DFT results

monoclinic MoCo (P2_1/m), (11-1) face by DFT-r2SCAN -> surface energy 2.8 J/m²
cubic magnesium telluride (MgTe) (F-43m), (211) face by r2SCAN+rVV10 -> surface energy 0.6 J/m²
rhombohedral SiBI7 (R3), (01-12) face by DFT-r2SCAN -> surface energy 0.0 J/m²
tetragonal CuFe2O2F4 (P4_2/mnm), (105) face by r2SCAN+rVV10 -> surface energy 1.0 J/m²